First-principles data

The (10-11) surface of Eu2O2S (P-3m1) (11.9 Å film) was studied in HSE06 (remark: doubtful: it includes the strain energy of another functional's geometry), where its specific surface energy equals 1.59 J m⁻².
Within r2SCAN+rVV10, the (11-20) surface of In2AuCoSb2 (R-3m) (4.4 Å film) is found to have a specific surface energy of 0.85 J m⁻².
The (100) surface of Pd5Ag7 (C2/m) (12.9 Å film) was studied in SevenNet-0 (machine-learned potential), where its specific surface energy equals 1.19 J m⁻².
The (0001) surface of MgZrO3 (magnesium zirconium oxide) (R-3, no. 148) (film 9.4 angstroms in thickness) was studied in PBEsol, where its specific surface energy equals 1.23 J m⁻².
The (100) surface of CdHg4Se2Te3 (I-4m2) (4.5 Å film) was studied in HSE06 (remark: doubtful: it includes the strain energy of another functional's geometry), where its specific surface energy equals 0.11 J m⁻².
Within HSEsol, the (110) CdLiBO3 surface (P-1, no. 2) (film 8.8 angstroms in thickness) (remark: doubtful: it includes the strain energy of another functional's geometry) is found to have a specific surface energy of 0.97 J m⁻².
Within r2SCAN, the (10-10) intermetallic Ca2Mg3Ag surface (P63/mmc, no. 194) (film 10.5 angstroms in thickness) is found to have a specific surface energy of 0.70 J m⁻².
the (010) intermetallic Zr2Co2Al surface (Immm, no. 71) (film 10.4 angstroms in thickness) was studied in r2SCAN+rVV10, where its specific surface energy equals 2.43 J m⁻².
The (010) surface of Sr3InAlSi2 (strontium indium aluminum silicide) (Imm2, no. 44) (film 9.5 angstroms in thickness) was studied in PBEsol, where its specific surface energy equals 0.85 J m⁻².
The (11-20) surface of LaAuAs (lanthanum gold arsenide) (P3m1, no. 156) (film 11.0 angstroms in thickness) was studied in PBEsol, where its specific surface energy equals 0.97 J m⁻².
The (110) surface of In3Te (indium telluride) (P4/mmm, no. 123) (film 8.3 angstroms in thickness) was studied in SevenNet-l3i5 (machine-learned potential), where its specific surface energy equals 0.19 J m⁻².
the (110) ordered InP0.25As0.75 surface (Pmn21, no. 31) (film 8.3 angstroms in thickness) was studied in MS1 (remark: doubtful: it includes the strain energy of another functional's geometry), where its specific surface energy equals 0.70 J m⁻².